First-principles data

HgBe4Te5 (space group C222), (1 7 0) face by r2SCAN+rVV10 → γ_surf 0.51 J/m^2
HTeO3 (space group Pna21) by r2SCAN+D4 → ρ 5.11 g/cm³, energy relative to competing phases -13 meV per atom
Sc5AgIn2 (space group Cmmm), (221) surface by r2SCAN → workfunction 3.77 eV
Ga5As3Te3 (space group P31m), neutral Ga vacancy, Ga-rich by r2SCAN → defect formation energy 2.45 eV
Cs4Ga4TeSe7 (space group P1) by the study of doping limits (r2SCAN, against HSE06's band edges) → n-type doping limit below the CBM 0.48 eV
Al2TeO6 (space group Pnma), (0 1 1) face by r2SCAN → valence band maximum below the vacuum level 8.17 eV
Th3C4Sb (space group I-42m) by r2SCAN+rVV10 → net spin moment 0.00 Bohr magnetons per atom
cubic BaTiO3 by r2SCAN+rVV10 → computed E_g^dir 2.29 eV; vs lab value: band gap = 3.41 eV (thermal gap from high-temperature equilibrium conductivity (above 600 C), conductivity minimum vs PO2)
Cd6Si2As5Cl5 (space group C2), (2 0 -1) face by r2SCAN → γ_surf 0.33 J/m^2
ordered ZnSe0.2S0.8 (space group I-4m2) by r2SCAN → G 34 GPa, elastic modulus (E) 90 GPa
CsNd2CuSe4 (space group Cmcm), gap: HSE06, wavelength: 589, thickness: 500 by an independent-particle absorption spectrum (r2SCAN, shifted to HSE06's gap) (remark: 4f levels left out) → computed energy of the absorption threshold above the fundamental gap 1.17 eV, refractive index at 589 nm 2.72, optical birefringence at 589 nm 0.214
LuMg2AuO4 (space group P-3m1) by HSEsol → net spin moment 0.00 Bohr magnetons per atom
AlWO4 (space group C2/m) by r2SCAN+rVV10 → ρ 7.73 g/cm³, energy relative to competing phases -28 meV per atom, E_coh per atom 6.68 eV/atom; vs lab value: density = 7.69 g/cm³ (single crystal)
Y7Bi3Te6 (space group P-31m) by r2SCAN+rVV10 → average volume per atom 33.4 Å³/atom
Ni5PtZn2 (space group I4/mmm), neutral Zn-site vacancy by r2SCAN → M_tot(with vacancy) − M_tot(pristine) 0.81 μ_B
HgPdO2 (space group P21/c) by HSE06 → computed energy band gap 2.41 eV